Simulation summary

Compound; System; observed; Method; Calculated lowest direct band-gap energy E_dir [eV]
NaCl-type MgSe; (110) in-plane biaxial strain of +4.5%, no out-of-plane cell relaxation; unstrained MgSe (zincblende, F-43m): band gap = 4.0 eV; HSE06; 2.749